Simulation summary

Calculations on the V_O-Ga_Al associate in alpha-Al₂O₃ in R-3c (charge +1, spin 1/2, about C1 symmetry, nucleus: Ga with 5 O at 1.90 to 2.06 Å, part of the defect and with the most spin) with DFT-HSE06 (remark: this charge is never the stable one) yield an e²qQ/h for ⁶⁹Ga of 20.3 MHz, an EFG asymmetry parameter η of 0.49, a net unpaired spin inside the atomic Voronoi polyhedron of 0.324 electrons, a PAW-sphere s spin population of the atom of 0.067 electrons, a PAW-sphere p spin population of the atom of 0.080 electrons and a Nd↑ − Nd↓ in the atom's PAW sphere of 0.017 electrons. Calculations on the Ge_Y-Ca_Y associate in C-type Y₂O₃ (lowest-energy configuration for each charge state) with DFT-HSE06 (remark: not checked against measurements) yield a defect relaxation volume in charge state +2 at EF = E_VBM of -2.1 Å^3 and a relaxation volume for q = +2, EF at the CBM of 7.2 Å^3.